compound & theory & remark & refractive index at 633 nm \\
\hline
non-crystalline (ZnO)₀.₇₄₂(WO₃)₀.₁₈₃(Ga₂O₃)₀.₀₇₅ & r²SCAN with HSE06's shift & a learned potential made the glass & 1.976 \\